decomposition of the HF adsorbate to F and H adatoms on rhodium (111); optB88-vdW//rev-vdW-DF2 (remark: not checked against measurements); surface reaction energy ΔE, each adsorbate in its own cell -0.20 eV
clean m-ZrO₂ (001) surface, etch step HBr(g) → Br (on 2 Zr) + H (on 1 O) (HBr splitting its H-Br bond, starting over Zr and O), simulation cell of 1.07 nm²; RPBE//r2SCAN+rVV10 (remark: not checked against measurements; the surface is metastable, as it has a lower form); reaction energy ΔE_r (product relative to isolated reactants) -1.33 eV
Si(100)-(2×1) with two Cl per dimer, one on each dimer atom, reaction SiH3Cl → SiH3* + Cl* (opening one of the surface's Si-Si bonds), A = 1.18 nm² per cell; optB88-vdW//r2SCAN+rVV10 (remark: not checked against measurements); energy change of reaction from isolated reactants to adsorbed products 1.43 eV
the reaction HCHO* → CH2* + O* on Si-terminated IrSi(011) (axes b < a < c); r2SCAN+rVV10//rev-vdW-DF2 (remark: not checked against measurements); surface reaction energy ΔE, each adsorbate in its own cell 0.31 eV
the reaction Hf(NH)Cl3* → Hf(HCl)NCl2* on Hf/N-terminated HfN(100); rev-vdW-DF2 (remark: this method puts whole depositions too far uphill); surface reaction energy ΔE, each adsorbate in its own cell 3.13 eV
O-transfer step from adsorbed CH₃C(O)O to the Ir(111) surface, CH₃C(O)O* → CH₃CO* + O*; RPBE//rev-vdW-DF2 (remark: not checked against measurements); surface reaction energy ΔE, each adsorbate in its own cell 0.57 eV
elementary step H₂* + Cl* → HCl* + H* on Al₃Sc(111) with mixed Al/Sc termination; RPBE//rev-vdW-DF2 (remark: not checked against measurements); surface reaction energy ΔE, each adsorbate in its own cell 1.09 eV
reaction HI* → H* + I* on Mo/N-terminated β-Mo2N(001); RPBE//rev-vdW-DF2 (remark: not checked against measurements); surface reaction energy ΔE, each adsorbate in its own cell -2.16 eV